First-principles data

[PBEsol] SrCuZnGe2 (space group I-4m2), (001)-plane biaxial strain: +1.5%, cell clamped out of plane: density of states within about 0.2 eV of the Fermi level = 0.247 states/eV per atom, energy relative to the unstrained cell = 3.147 meV/atom
[optB86b-vdW] PbHg3SeTe3 (space group P4/mmm), at 6 GPa: density of states within about 0.2 eV of the Fermi level = 0.393 states/eV per atom
[LDA] Ga3AlN3Sb (space group P3m1): density of states within about 0.2 eV of the Fermi level = 0.158 states/eV per atom
[r2SCAN] YHf2Zr (space group Pmm2), +3.6% uniaxial strain along [001], other dimensions held: density of states within about 0.2 eV of the Fermi level = 0.835 states/eV per atom, mean Fermi velocity = 2.888 10⁵ m/s, energy relative to the unstrained cell = 13.05 meV/atom, uniaxial stress, positive in tension = 4.444 GPa
[PBEsol] La2MnAlO6 (space group P4/mmm): density of states within about 0.2 eV of the Fermi level = 0.223 states/eV per atom, largest spin moment on one atom = 2.992 μB
[PBE] FeSe (space group P6_3/mmc), lattice fixed to that of MnSe: density of states within about 0.2 eV of the Fermi level = 1.274 states/eV per atom, mean Fermi velocity = 1.323 10⁵ m/s, largest spin moment on one atom = 3.143 μB
[PBE] Ni6MgAlC2 (space group P4/mmm), +1.5% biaxial strain in the (001) plane: density of states within about 0.2 eV of the Fermi level = 0.560 states/eV per atom, energy relative to the unstrained cell = 5.501 meV/atom, mean in-plane stress, positive in tension = 5.150 GPa
[LAK] NbZr2O6 (space group P-3m1), under biaxial strain of +1.2% in the (0001) plane (remark: doubtful: the average over energy may be far from the value at the Fermi level itself, and can even change the other way): density of states within about 0.2 eV of the Fermi level = 0.702 states/eV per atom
[PBE] hcp Zn (space group P6_3/mmc): density of states within about 0.2 eV of the Fermi level = 0.194 states/eV per atom, mean Fermi velocity = 14.64 10⁵ m/s
[r2SCAN] HfSn2 (space group P6_222), (0001)-plane biaxial strain: +2.4%, cell clamped out of plane: density of states within about 0.2 eV of the Fermi level = 0.407 states/eV per atom, mean in-plane stress, positive in tension = 5.058 GPa
[LDA] CsCeO2 (space group P4/mmm), +2% axial strain in the [001] direction (remark: doubtful): density of states within about 0.2 eV of the Fermi level = 1.225 states/eV per atom, spin polarisation near the Fermi level = 52.10 %
[r2SCAN] TiTaWSi6 (space group P2): density of states within about 0.2 eV of the Fermi level = 0.314 states/eV per atom